Computed values

Task: estimate the HSE06 on r2SCAN geometries result for a Ga atom (bonded to 4 O; 3.78 Å from the defect) at interstitial H (charge -1; as a hydroxyl; nearest metals Ga at 2.4 Å, Ga at 2.7 Å, Ga at 2.8 Å, Ga at 2.9 Å and Ga at 3.1 Å) in amorphous Ga2O3 (remark: such values missed their lab check; a learned potential made the glass; metals trap two of the electrons, and in HSE06 such forms are almost never as stable as charge +1).
Answer: quadrupole coupling C_Q of ⁷¹Ga -12.6 MHz

Q: What does LAK on r2SCAN geometries give for a Ga atom (bonded to 4 O; 3.03 Å from the defect) at interstitial H (charge -1; as H on metal; nearest metals Ga at 1.6 Å, Ga at 2.4 Å, Ga at 2.9 Å, Ga at 3.0 Å and Zn at 3.1 Å) in amorphous Ga-Zn oxide (Ga:Zn = 5:1) (remark: such values missed their lab check; a learned potential made the glass; usually not the lowest form at this charge)?
A: The quadrupole coupling C_Q of ⁷¹Ga is 17.0 MHz.